Q: What does r²SCAN give for an O atom (bonded to 1 In and 2 Zn; 2.87 Å from the defect) at an O vacancy holding one H (charge +1; as H on metal; the missing O was bonded to 4 Zn; nearest metals Zn at 1.8 Å, Zn at 2.1 Å, Zn at 2.7 Å, Zn at 2.8 Å and Ga at 3.5 Å) in amorphous In-Ga-Zn-O (In:Ga:Zn = 1:3:6) (remark: not checked against measurements; a learned potential made the glass; without the cell's charged background, about 0.2 eV higher per unit of positive charge; with the core hole its sign may differ)?
A: The O 1s binding energy shift in the initial-state approximation, relative to the O mean in the pristine film is -0.57 eV and the ΔE$_{B}$(O 1s, initial state) with respect to the same site in the defect-free cell is 0.09 eV.